| Compound | Space group | Case | Method | Remark | Energy of formation [eV per atom] | experiment |
|---|---|---|---|---|---|---|
| Mn8Ga3Ge | Amm2, orthorhombic | - | SevenNet-l3i5 (machine-learned potential) | - | -0.05 | - |
| CdAl4SbP3Se | Pm, monoclinic | - | r2SCAN+D3(BJ) | doubtful: it includes the strain energy of another functional's geometry | -0.58 | - |
| Ir2Sn | Pnma | - | vdW-DF3-opt2 | doubtful: it includes the strain energy of another functional's geometry | 0.04 | - |
| Ag5Cu2 | C2/m, monoclinic | - | DFT (LDA) | doubtful: it includes the strain energy of another functional's geometry | 0.09 | - |
| TaWCo4 | P-3m1, trigonal | - | DFT-r2SCAN | doubtful: it includes the strain energy of another functional's geometry | 0.06 | - |
| BeHg4Se5 | I-4, tetragonal | - | PET-OMat-S (machine-learned potential) | - | -0.29 | - |
| SnPtO4 | Cmmm | - | DFT-r2SCAN | - | -1.22 | - |
| ZrSe5 | Cmcm | sheet, 1 layer | vdW-DF2 | - | -0.60 | - |
| YRu4Sn6 | I-42m, tetragonal | - | DFT-HSE06 | doubtful: it includes the strain energy of another functional's geometry | -0.43 | - |
| Sr4Pd8BiSb3 | Fmm2, orthorhombic | - | PET-OMat-S (machine-learned potential) | - | -0.71 | - |
| Lu4Te3O4 | C2/m, monoclinic | - | MACE-MPA-0 (machine-learned potential) | - | -2.69 | - |
| LaYBi | I4/mmm, tetragonal | - | DFT-HSE06 | doubtful: it includes the strain energy of another functional's geometry | -0.81 | - |
| In2SiS3 | P-1, triclinic | ultrathin sheet, 1L | rVV10 | - | -0.50 | - |
| MnNiSe2S2 | Cm | - | rev-vdW-DF2 | - | -0.44 | - |
| Ni2AuAg3Pd6In3 | Cm, monoclinic | - | MACE-MPA-0 (machine-learned potential) | - | 0.03 | - |
| Ru2Te3 | R-3, rhombohedral | - | BEEF-vdW | - | -0.08 | - |
| Mn2Fe3Pt2Ni3 | P4mm, tetragonal | - | DFT-r2SCAN | not the ground state | -0.24 | - |
| Ca3ScCu3Au | I4/mmm, tetragonal | - | DFT-PBEsol | - | -0.23 | - |
| KAgHfS3 | Cmcm, orthorhombic | - | DFT-HSE06 | - | -1.26 | - |
| RuNi2Cu2Al5 | Amm2, orthorhombic | - | DFT-PBEsol | - | -0.52 | - |
| KInS2 | Pna21, orthorhombic | - | WC | doubtful: it includes the strain energy of another functional's geometry | -1.01 | - |
| CuAgB2F10 | P4 | - | SevenNet-l3i5 (machine-learned potential) | - | -2.19 | - |
| Ta2NbAg6 | R-3m, rhombohedral | - | DFT-PBEsol | - | 0.24 | - |
| La6MoO12 | R-3, rhombohedral | - | DFT-PBEsol | - | -3.24 | - |
| YCoSn | Pnma, orthorhombic | - | DFT-HSE06 | doubtful: it includes the strain energy of another functional's geometry | -0.36 | - |
| CaCuAl | I4/mmm, tetragonal | - | DFT-PBEsol | - | -0.23 | - |
| Cs2AuP | Cmcm | - | DFT-PBEsol | - | -0.47 | - |
| Rb4ZnP2 | R-3m, rhombohedral | - | WC | doubtful: it includes the strain energy of another functional's geometry | -0.37 | - |
| CsH2PO4 | Fdd2, orthorhombic | - | DFT-PBEsol | - | -1.96 | CsH2PO4 (P21/m): formation enthalpy -2.027 eV/atom (298 K) |
| SrCuGe | P63/mmc | - | DFT-r2SCAN | - | -0.47 | - |
| Zr3Cu4Al2 | C2/m | - | MACE-MPA-0 (machine-learned potential) | - | -0.31 | - |
| HfZrTi2Fe4Ir4Ga4 | I-42m, tetragonal | - | DFT-PBEsol | - | -0.61 | - |